compound	symmetry	system	theory	result
CrNb₄S₈	P6₃/mmc	(0001) face	DFT-r2SCAN	ΔE_H* (r2SCAN) 0.21 eV; ΔE_ads(OH) at the r²SCAN level -0.671 eV; r2SCAN adsorption energy of H relative to that of OH 0.88 eV
Cs₃TiTe₃	C2/m	-	r2SCAN+rVV10	modulus of rigidity 5 GPa; Young's modulus of elasticity 14 GPa
Mn₂Ni	I4/mmm	non-spin-polarized	DFT-r2SCAN	mean atomic volume 10.6 Å^3/atom
Hf20BC4N15	R3m	no spin	DFT-r2SCAN	mean atomic volume 11.9 Å^3/atom
Sc₂NpO₆	P321	-	DFT-r2SCAN	mean atomic volume 12.7 Å^3/atom
ScFeAl	Cmcm	-	DFT-r2SCAN	mean specific surface energy of the Wulff polyhedron 1.736 J m-2; flatness of the minimum-surface-energy crystal shape 1.01; elongation of the equilibrium crystal shape 1; sphericity of the equilibrium crystal shape 0.96; energy of formation of a 5 nm nanocrystal -0.152 eV per atom
Y₈Sc₂₃TiO₄₈	P2	-	DFT-r2SCAN	formation enthalpy -3.80 eV per atom
Gd4Ni3C5	C2/m	(101) surface	DFT-r2SCAN	surface energy per unit area 1.38 J m-2